* low-density a-InGaZnO$_4$ model with ρ = 4.75 g·cm⁻³, O atom (bonded to 3 Ga; 2.97 Å from the defect) at an O vacancy holding two H (charge +2; as one H on metal and a hydroxyl; the missing O was bonded to 1 Ga and 2 Zn; nearest metals Ga at 1.8 Å, Zn at 2.5 Å, Zn at 2.8 Å, In at 3.1 Å and Ga at 3.7 Å): LAK on r2SCAN geometries (remark: such values missed their lab check; a learned potential made the glass) ¹⁷O quadrupolar coupling constant C_Q 5.03 MHz